First-principles data

DFT (r2SCAN) predicts that SrNiPb₂ (Cmcm) has a volume of 26.7 Å³ per atom.

PET-OMat-S (machine-learned potential) predicts that Ba₆Mo₂N₆O (R3̄) has a volume of 23.0 Å³ per atom.

hybrid DFT (HSE06) gives CoPtAl2 (P21) (-0.75% uniaxial strain along [100]) (remark: doubtful) a volume of 13.6 Å³ per atom.

SevenNet-l3i5+D3(BJ) (machine-learned potential) gives BaAl2HfO6 (R-3) a volume of 14.5 Å³ per atom.